amorphous SiO2 with 4.1 OH per nm², reaction O-H* + Mo(cht)(CO)3 → O-Mo(CO)3(cht·H)* (Mo(cht)(CO)3 = tricarbonyl(cycloheptatriene)molybdenum) at a full inhibitor layer of acetic acid (bound by AcOH + OH* → C2H3O2* + H2O; 3.4 per nm²), 1.45 nm² cell; r²SCAN+rVV10 (remark: one patch of a glass that a learned potential made; the slab has a lower form); reacting H-C distance at the transition state: 1.43 Å; reacting Mo-O distance at the transition state: 3.84 Å; reacting O-H distance at the transition state: 1.34 Å; reacting Mo-C distance at the transition state: 2.51 Å